DFT results

At the DFT-r2SCAN level, the neutral N interstitial in iridium (Ir) (vs. pure elements, 27 atoms/cell) shows a formation energy E_f of 3.51 eV.
According to DFT (LDA), the neutral H interstitial in MoSTe [Cm, No. 8] (vs. pure elements, 27 atoms/cell) (remark: doubtful: it includes the strain energy of another functional's geometry) has a formation energy E_f of 0.83 eV.
According to PBE+D3(BJ), a neutral missing W atom (next to 6 Se) in ordered WSe1.5Te0.5 [P3m1, No. 156] (vs. pure elements, 24 atoms/cell) has a formation energy E_f of 4.76 eV.
At the DFT-PBEsol level, a neutral Sn-on-Ge antisite (6-fold site) in SnGe2SeTe2 [P3m1, No. 156] (vs. pure elements, 24 atoms/cell) (remark: doubtful: it includes the strain energy of another functional's geometry) shows a formation energy E_f of -0.44 eV.
At the DFT-r2SCAN level, a neutral missing Zr atom in barium zirconium titanium oxide Ba2ZrTiO6 [Fm-3m, No. 225] (vs. pure elements, 40 atoms/cell) shows a formation energy E_f of 16.56 eV.
At the revTPSS level, a neutral Al-on-Sc antisite in C15 ScAl2 (24-atom supercell, Sc-rich conditions) (remark: doubtful: it includes the strain energy of another functional's geometry) shows a formation energy E_f of 2.52 eV.
According to PET-MAD-S 1.6 (machine-learned potential), a neutral missing Ag atom (next to 9 Ag and 3 Au) in intermetallic AuAg3 [P-6m2, No. 187] (36-atom supercell, Ag-rich conditions) has a formation energy E_f of 0.83 eV.
At the DFT-r2SCAN level, a neutral missing Ru atom in barium calcium ruthenium oxide Ba3CaRu2O9 [P-3m1, No. 164] (vs. pure elements, 30 atoms/cell) (remark: doubtful: it includes the strain energy of another functional's geometry) shows a formation energy E_f of 8.54 eV.